Calculated properties

When AlPtMo$_6$ (Pm-3) is calculated with EAM (force field), the minimum optical phonon frequency ω$_{min}$ at the Γ point (imaginary modes negative) is 106.1 cm⁻¹.